HSE06 on r²SCAN geometries run on melt-quenched amorphous InGaZnO4 (quench rate 3 K/ps), O atom (bonded to 2 In and 1 Zn; 3.14 Å from the defect) at an O vacancy holding one H (charge +1; as H on metal; the missing O was bonded to 3 Ga; nearest metals Ga at 1.6 Å, Ga at 2.1 Å, Ga at 2.7 Å, Ga at 2.8 Å and In at 3.3 Å) (remark: such values missed their lab check; a learned potential made the glass; includes a lasting rearrangement of the glass) finished: quadrupole coupling C_Q of ¹⁷O = 4.84 MHz
harmonic transition-state theory on optB88-vdW//rev-vdW-DF2 run on surface dissociation step SiClF3* + * → SiF3* + Cl* on Co/Si-terminated CoSi(100) (remark: the same calculation in rev-vdW-DF2 missed its lab check on barriers; DFT didn't follow the whole path) finished: log10 of the forward rate constant in s⁻¹ (200 °C) = 7.7, log10 of the forward rate constant in s⁻¹ (300 °C) = 8.4, log10 of the forward rate constant in s⁻¹ (400 °C) = 9.0, log10 of the backward rate constant in s⁻¹ (300 °C, per site at unit coverages) = -0.3, log10 of the reaction probability per collision from the gas (300 °C) = -3.7
hybrid DFT (HSE06) run on dual cation-doped m-ZrO2 (P21/c) with Al on 3.12% and Gd on 3.12% of cation sites and charge-compensating vacancies on 1.56% of O sites, no applied stress, one SQS realization with cell contents Zr30AlGdO63 finished: mean static permittivity (at fixed strain) = 19.4, lowest principal static permittivity (at fixed strain) = 16.8, middle principal static permittivity (at fixed strain) = 20.2, highest principal static permittivity (at fixed strain) = 21.1
RPBE//rev-vdW-DF2 run on elementary step C2H4_ad → 2 CH2_ad on Si-terminated NiSi2(111) (remark: not checked against measurements) finished: reaction energy (each species adsorbed separately) = 1.06 eV